Simulation summary

cleavage of free SnH(OH)2⁺ into Sn(OH)2 and H with the charge retained on the H fragment / ωB97M-V//ωB97X-D3(BJ) (remark: not checked against measurements) / dissociation energy at 0 K: 6.72 eV
the gas-phase reaction Nb(NtBu)Me3 → Nb(NtBu)Me2 + Me / a collision-limit estimate on r²SCAN-D4//PBE0-D3(BJ) (remark: not checked against measurements) / log10 k∞ (s⁻¹), upper bound, 200 °C: -13.2 / log10 k∞ (s⁻¹), upper bound, 300 °C: -7.6 / log10 k∞ (s⁻¹), upper bound, 400 °C: -3.7